First-principles data

According to DFT-HSE06, a defect pair of interstitial H and a missing N atom in h-boron nitride in P63/mmc, #194 (at the experimental lattice constant, q = 0, point group Cs) has a bond length H-B (at the defect) of 1.179 Å.